Calculated properties

tetragonal CaGa2Al6 (space group P4/mmm) by r²SCAN -> bulk modulus 76 GPa
cubic BaCaZnSn (space group F-43m) by r²SCAN -> bulk modulus 32 GPa
tetragonal La2PdPt3Zn4 (space group P-4m2) by r²SCAN -> bulk modulus 115 GPa
tetragonal MgCd4Te5 (space group I-4m2) by r2SCAN+rVV10 -> bulk modulus 42 GPa
trigonal SrYPt2P2 (space group P-3m1) by r²SCAN -> bulk modulus 111 GPa
chalcostibite-type copper antimony diselenide by r2SCAN+rVV10 -> bulk modulus 49 GPa
Zr6N5 (space group C2/m) by r²SCAN -> bulk modulus 226 GPa
Mg2Ir3PtGe4 (space group P-4m2) by r²SCAN -> bulk modulus 155 GPa
monoclinic BiAuS2 (space group Cm) by r2SCAN+rVV10 -> bulk modulus 29 GPa
tetragonal LuAu4 (space group I4/m) by r²SCAN -> bulk modulus 135 GPa
monoclinic Sc4GeBiSe2 (space group P2/m) by r²SCAN -> bulk modulus 76 GPa
cubic Ba2ScTaSe6 (space group Fm-3m) by r2SCAN+rVV10 -> bulk modulus 66 GPa
tetragonal Y2MgAg2 (space group P4/mbm) by r²SCAN -> bulk modulus 64 GPa
trigonal AgNiAuF6 (space group P-31c) by r2SCAN+U -> bulk modulus 55 GPa
hexagonal VWPt6 (space group P-6m2) by r²SCAN -> bulk modulus 277 GPa
SrAuScSe3 (space group P21/m) by r²SCAN -> bulk modulus 53 GPa
tetragonal Y2MgRh4Si3 (space group P-4m2) by r²SCAN -> bulk modulus 149 GPa
DyCu3Ga2 (space group P6/mmm) by r²SCAN -> bulk modulus 114 GPa
tetragonal DyNiB4 (space group I4/mmm) by r²SCAN -> bulk modulus 199 GPa
orthorhombic CaCu2In3 (space group Cmcm) by r²SCAN -> bulk modulus 58 GPa
rhombohedral V5Zn2C3 (space group R-3m) by r²SCAN -> bulk modulus 186 GPa
Rb2TaSBr5 (space group I4mm) by r2SCAN+rVV10 -> bulk modulus 18 GPa
Hf3TiC4 (space group Pm-3m) by r²SCAN -> bulk modulus 245 GPa
rhombohedral ZnNi4O8 (space group R-3m) by r2SCAN+U -> bulk modulus 126 GPa